Calculated properties

With r²SCAN+rVV10, we obtain for single Cd atom on freestanding pristine monolayer 1T-HfS2 (remark: this method missed its lab check) a binding energy (at its deepest site, against the free atom, positive if bound) of 0.24 eV and an energy relative to bulk Cd (at its deepest site) of 1.09 eV. Calculations on one Cl atom on free-standing graphene with a divacancy whose 4 rim atoms are replaced by O with HSE06-D3(BJ) on r²SCAN+rVV10 geometries (remark: barely checked against measurements) yield a binding energy (at its deepest site, against the free atom, positive if bound) of 1.55 eV, an energy relative to ½ Cl2 (at its deepest site) of -0.23 eV and an energy relative to an adatom on the pristine sheet (at its deepest site) of -0.87 eV. With PBEsol on rescaled r²SCAN geometries, we obtain for the substitutional-interstitial Mn-H pair (Mn on the Ir site) in Ir [No. 225] (108-site supercell, 1.98 Å apart, sharing 4 host neighbours, H beside 5 Ir) (remark: not checked against measurements) a binding energy (positive if they attract) of 0.162 eV. With RPBE on rescaled r²SCAN geometries, we obtain for the defect complex of Al_Si with off-centre C_Ni in NiSi [No. 62] (MnP type structure, 96-site supercell, 4.13 Å apart, on lattice sites 3.48 Å apart, sharing 1 host neighbour, C beside 4 Si and 1 Ni) (remark: not checked against measurements; may include binding to the vacancy beside C; the interaction reaches far, so further shells and periodic images may matter) a binding energy (positive if they attract) of 0.090 eV. Calculations on the Al-W pair (Al on Cu's site and W on Cu's site) in Cu [Fm-3m] (108-site supercell, 3.55 Å apart, on lattice sites 3.57 Å apart, sharing 4 host neighbours) with r2SCAN (remark: this method missed its lab check on indium's pairs in Cu and Ag; may not be converged with the k-mesh) yield a binding energy (positive if they attract) of 0.042 eV. With PBEsol on rescaled r²SCAN geometries, we obtain for the substitutional-interstitial Mg-O pair (Mg on the Ru site) in Ru [No. 194] (96-site supercell, 3.91 Å apart, sharing 1 host neighbour, O beside 4 Ru) (remark: not checked against measurements; may not be converged with the k-mesh) a binding energy (positive if they attract) of 0.026 eV. With RPBE on rescaled r²SCAN geometries, we obtain for the interstitial-interstitial C–N complex in Rh [No. 225] (108-site supercell, 2.88 Å apart, sharing 2 host neighbours, C beside 6 Rh, N beside 6 Rh) (remark: not checked against measurements) a binding energy (positive if they attract) of -0.201 eV. With RPBE on r²SCAN+rVV10 geometries, we obtain for single In atom on suspended monolayer h-BN with a B monovacancy, 4% biaxial tension applied (remark: the same calculation in r2SCAN+rVV10 missed its lab check) a binding energy (at its deepest site, against the free atom, positive if bound) of 5.30 eV, an energy relative to the free atom (at the transition state for passing through) of -4.82 eV, an energy relative to an adatom on the pristine sheet (at its deepest site) of -5.39 eV and an energy relative to an adatom on the pristine sheet (at the transition state for passing through) of -4.90 eV. Calculations on the Si-graphene system (single atom, defect-free sheet, no substrate) with r²SCAN+rVV10 (remark: barely checked against measurements) yield a binding energy (at its deepest site, against the free atom, positive if bound) of 0.57 eV. Calculations on lone zirconium adatom on suspended monolayer 1H-MoSe2 with one Mo vacancy and its entire first Se coordination shell of six atoms also vacant with rev-vdW-DF2 on r²SCAN+rVV10 geometries (remark: the same calculation in r2SCAN+rVV10 missed its lab check; includes a lasting relaxation of the sheet; the empty opening is metastable) yield a binding energy (at its deepest site, against the free atom, positive if bound) of 9.35 eV, an energy relative to the free atom (at the transition state for passing through) of -8.92 eV, an energy relative to an adatom on the pristine sheet (at its deepest site) of -6.78 eV and an energy relative to an adatom on the pristine sheet (at the transition state for passing through) of -6.34 eV. With RPBE on rescaled r²SCAN geometries, we obtain for the substitutional Mn-Mn pair on Cu sites in CuAl2 [No. 140] (θ phase structure, 96-site supercell, 4.31 Å apart, on lattice sites 4.24 Å apart, sharing 2 host neighbours, antiparallel moments) (remark: not checked against measurements; the functionals find different magnetic states) a binding energy (positive if they attract) of -0.057 eV. With RPBE on r²SCAN+rVV10 geometries, we obtain for single K atom on freestanding monolayer 1H-MoSe2 with one Mo and three adjacent Se atoms removed from the upper face (remark: the same calculation in r2SCAN+rVV10 missed its lab check) a binding energy (at its deepest site, against the free atom, positive if bound) of 2.10 eV, an energy relative to the free atom (at the transition state for passing through) of 0.52 eV, an energy relative to an adatom on the pristine sheet (at its deepest site) of -1.23 eV and an energy relative to an adatom on the pristine sheet (at the transition state for passing through) of 1.39 eV. Calculations on a defect-free freestanding 1H-MoS2 monolayer with one H atom on it with r²SCAN+rVV10 (remark: barely checked against measurements) yield a binding energy (at its deepest site, against the free atom, positive if bound) of 0.76 eV and an energy relative to ½ H2 (at its deepest site) of 1.57 eV.